DFT results

We ran CCSD(T)//ωB97X-D3(BJ) on the dissociation of an isolated HfOCl molecule into HfCl and O⁻ upon capture of a free electron (remark: not checked against measurements) and found that its thermochemical threshold energy at 0 K is 6.06 eV. We ran r2SCAN-D4//ωB97X-D3(BJ) on the gas-phase dissociative electron attachment e⁻ + FeCpH → FeCp + H⁻ (remark: not checked against measurements; a ground state's spin is unsure) and found that its thermochemical threshold energy at 0 K is 2.41 eV. When the gas-phase dissociative ionization e⁻ + GeCl2(OtBu) → GeCl2 + OtBu⁺ (rearranged) + 2 e⁻ is calculated with r2SCAN-D4//ωB97X-D3(BJ) (remark: not checked against measurements), the thermochemical threshold energy at 0 K is 7.72 eV. We ran PBE0-D3(BJ)//ωB97X-D3(BJ) on the gas-phase dissociative ionization e⁻ + NbF4(NCO) → NbF3(NCO) + F⁺ + 2 e⁻ (remark: not checked against measurements) and found that its thermochemical threshold energy at 0 K is 22.50 eV. We ran ωB97M-V//ωB97X-D3(BJ) on the gas-phase dissociative ionization e⁻ + MoO2Cl2(SMe2) → MoO2Cl(SMe2) + Cl⁺ + 2 e⁻ (remark: not checked against measurements) and found that its thermochemical threshold energy at 0 K is 16.21 eV. When the dissociation of an isolated HfCl3(OAc) molecule into HfCl2(OAc) and Cl⁻ upon capture of a free electron is calculated with PBE0-D3(BJ)//ωB97X-D3(BJ) (remark: not checked against measurements), the thermochemical threshold energy at 0 K is 1.63 eV. When the dissociative attachment of a free electron to WFCl5 (gas phase, products WCl5⁻ and F) is calculated with B2GP-PLYP-D3(BJ)//ωB97X-D3(BJ) (remark: not checked against measurements), the thermochemical threshold energy at 0 K is 0.60 eV. When the gas-phase dissociative electron attachment e⁻ + ZrF4(NCMe) → ZrF4⁻ + MeCN (NCMe: acetonitrile) is calculated with r2SCAN-D4//ωB97X-D3(BJ) (remark: not checked against measurements), the thermochemical threshold energy at 0 K is 0.18 eV. When the gas-phase dissociative electron attachment e⁻ + SnClI → SnI + Cl⁻ is calculated with B2GP-PLYP-D3(BJ)//ωB97X-D3(BJ) (remark: not checked against measurements), the thermochemical threshold energy at 0 K is 0.29 eV. When the gas-phase dissociative ionization e⁻ + SH(NMe2) → SH + NMe2⁺ + 2 e⁻ is calculated with B2GP-PLYP-D3(BJ)//ωB97X-D3(BJ) (remark: not checked against measurements; a ground state's spin is unsure; the ion is taken intact, though it has a lower isomer), the thermochemical threshold energy at 0 K is 11.26 eV. We ran B2GP-PLYP-D3(BJ)//ωB97X-D3(BJ) on the gas-phase ion-pair formation e⁻ + ZnH(NHtBu) → ZnH⁻ + NHtBu⁺ (rearranged) + e⁻ (remark: not checked against measurements) and found that its thermochemical threshold energy at 0 K is 7.60 eV. When the gas-phase dissociative ionization e⁻ + Cu(CNMe) → Cu⁺ + CNMe + 2 e⁻ (CNMe: methyl isocyanide) is calculated with PBE0-D3(BJ)//ωB97X-D3(BJ) (remark: not checked against measurements), the thermochemical threshold energy at 0 K is 8.74 eV. We ran r2SCAN-D4//ωB97X-D3(BJ) on the gas-phase ion-pair formation e⁻ + PhCN → C7H4N⁺ (SMILES N#Cc1[c]cccc1) + H⁻ + e⁻ (parent molecule: benzonitrile) (remark: not checked against measurements) and found that its thermochemical threshold energy at 0 K is 12.99 eV. We ran PBE0-D3(BJ)//ωB97X-D3(BJ) on the gas-phase ion-pair formation e⁻ + MoMeCl3 → MoCl3⁻ + CH3⁺ + e⁻ (remark: not checked against measurements) and found that its thermochemical threshold energy at 0 K is 9.86 eV. When the gas-phase dissociative electron attachment e⁻ + Al(nPr)Cl → AlCl⁻ + nPr is calculated with ωB97M-V//ωB97X-D3(BJ) (remark: not checked against measurements), the thermochemical threshold energy at 0 K is 1.13 eV. We ran ωB97M-V//ωB97X-D3(BJ) on the gas-phase DEA channel Sn(GeH3)Cl3 + e⁻ → SnCl3⁻ + GeH3 (remark: not checked against measurements) and found that its thermochemical threshold energy at 0 K is -1.47 eV. When the dissociative attachment of a free electron to RuI2(CO)3 (gas phase, products RuI(CO)3⁻ and I) is calculated with r2SCAN-D4//ωB97X-D3(BJ) (remark: not checked against measurements), the thermochemical threshold energy at 0 K is -0.97 eV. When dissociative ionization of gaseous La(NH2)3 to La(NH2)2⁺ + NH2 + 2e⁻ by electron impact is calculated with PBE0-D3(BJ)//ωB97X-D3(BJ) (remark: not checked against measurements), the thermochemical threshold energy at 0 K is 8.75 eV. We ran r2SCAN-D4//ωB97X-D3(BJ) on the gas-phase dissociative electron attachment e⁻ + InCl2(NEtMe) → InCl(NEtMe)⁻ + Cl (remark: not checked against measurements) and found that its thermochemical threshold energy at 0 K is 1.21 eV. When the gas-phase ion-pair formation e⁻ + W(SiMe3)F5 → W(SiMe3)F4⁺ + F⁻ + e⁻ is calculated with PBE0-D3(BJ)//ωB97X-D3(BJ) (remark: not checked against measurements; a ground state's spin is unsure), the thermochemical threshold energy at 0 K is 8.62 eV. When electron-induced heterolysis of gas-phase Ni(C2H4) into the Ni anion and the C2H4 cation is calculated with r2SCAN-D4//ωB97X-D3(BJ) (remark: not checked against measurements), the thermochemical threshold energy at 0 K is 10.74 eV. We ran PBE0-D3(BJ)//ωB97X-D3(BJ) on the gas-phase dissociative ionization e⁻ + MgEt(NH2) → MgEt⁺ + NH2 + 2 e⁻ (remark: not checked against measurements) and found that its thermochemical threshold energy at 0 K is 9.85 eV. We ran CCSD(T)//ωB97X-D3(BJ) on the dissociation of an isolated CHFClBr molecule into CHFCl and Br⁻ upon capture of a free electron (remark: not checked against measurements) and found that its thermochemical threshold energy at 0 K is -0.53 eV. When the electron-induced loss of a singly charged fluorine cation from gas-phase SnF4(C2H4) leaving neutral SnF3(C2H4) and 2 free electrons is calculated with B2GP-PLYP-D3(BJ)//ωB97X-D3(BJ) (remark: not checked against measurements), the thermochemical threshold energy at 0 K is 21.86 eV. We ran PBE0-D3(BJ)//ωB97X-D3(BJ) on the electron-induced fragmentation of gas-phase CdF into F⁺, a neutral cadmium atom and 2 outgoing electrons (remark: not checked against measurements) and found that its thermochemical threshold energy at 0 K is 19.94 eV. When the dissociation of an isolated NSi2H6 molecule into SiH3NSiH2 and H⁻ upon capture of a free electron (parent molecule: disilylaminyl radical) is calculated with B2GP-PLYP-D3(BJ)//ωB97X-D3(BJ) (remark: not checked against measurements), the thermochemical threshold energy at 0 K is 1.09 eV. We ran r2SCAN-D4//ωB97X-D3(BJ) on the gas-phase dissociative electron attachment e⁻ + BHMe2 → BMe2 + H⁻ (remark: not checked against measurements) and found that its thermochemical threshold energy at 0 K is 3.51 eV. We ran B2GP-PLYP-D3(BJ)//ωB97X-D3(BJ) on the gas-phase dissociative ionization e⁻ + Mo(iPr)Cl5 → Mo(iPr)Cl4⁺ (rearranged) + Cl + 2 e⁻ (remark: not checked against measurements) and found that its thermochemical threshold energy at 0 K is 9.37 eV. When the gas-phase ion-pair dissociation e⁻ + SnI2 → SnI⁺ + I⁻ + e⁻ is calculated with B2GP-PLYP-D3(BJ)//ωB97X-D3(BJ) (remark: not checked against measurements), the thermochemical threshold energy at 0 K is 6.72 eV. When the dissociation of an isolated SnClI2 molecule into SnI2 and Cl⁻ upon capture of a free electron is calculated with PBE0-D3(BJ)//ωB97X-D3(BJ) (remark: not checked against measurements), the thermochemical threshold energy at 0 K is -1.35 eV. We ran CCSD(T)//ωB97X-D3(BJ) on the gas-phase dissociative ionization e⁻ + SnMe2(SiH3) → SnMe2 + SiH3⁺ + 2 e⁻ (remark: not checked against measurements) and found that its thermochemical threshold energy at 0 K is 9.70 eV. We ran r2SCAN-D4//ωB97X-D3(BJ) on the dissociative attachment of a free electron to TaI4 (gas phase, products TaI3⁻ and I) (remark: not checked against measurements) and found that its thermochemical threshold energy at 0 K is 1.26 eV.